Simulation summary

| crystal | symmetry | case | functional | remark | result |
|---|---|---|---|---|---|
| Pt8PdAl2 | C2/m | - | DFT-PBEsol | - | V/N 14.7 Å³/atom |
| Rb2NaMnO4 | P21/m | (010) surface, 14.9 Å film | DFT (r2SCAN) | - | E_vac − E_CBM 2.47 eV |
| Nb2CN | P3m1 | (11-20)-oriented surface, 4.6 Å thick film | hybrid DFT (HSE06) | doubtful: it includes the strain energy of another functional's geometry | surface energy γ 2.83 J/m2 |
| Zr3S3Se2Te | P3m1 | Sc incorporated on the Zr sublattice (next to 6 S), 1 out of 12 | TM | doubtful: it includes the strain energy of another functional's geometry | substitution energy E_sub 0.12 eV |
| ordered Zr0.5Ti2.5GaC | Amm2 | - | r²SCAN+D3(BJ)-ATM | - | heat of formation -0.79 eV/atom |
| Ca2Ir3Si | R-3m | neutral interstitial H, periodic cell with 24 atoms | DFT (r2SCAN) | - | mean density of states in a window of roughly ±0.4 eV centred on E_F 0.535 states/eV per atom |
| CaMnAsH | P4/nmm | - | DFT-PBEsol | without LO-TO splitting | highest phonon wavenumber at q = 0 (without LO–TO splitting) 1025 cm⁻¹ |
| Ca5Ag3 | Fmmm | - | r²SCAN-L | - | mean density of states in a window of roughly ±0.4 eV centred on E_F 0.693 states/eV per atom |